DFT results

Nb2Cr2C3 in R-3m, (10-17) surface
functional: r²SCAN
remark: on (10−17), with the saddle 0.17 eV below the gas
energy barrier for dissociating gaseous H₂O on the surface (r²SCAN): 0.00 eV

V₂Cu₃Sb₄ in #194, (112̄0) surface
functional: r²SCAN
remark: on (11−20), O next to V, H to Cu and V
energy barrier for dissociating gaseous H₂O on the surface (r²SCAN): 0.25 eV
activation barrier E_a for H₂O(ads) dissociation calculated with the r2SCAN functional: 1.07 eV
r2SCAN transition-state energy for H₂O dissociation: 0.25 eV
r2SCAN final-state (FS) energy of H₂O split into neighbouring adsorbates: -0.50 eV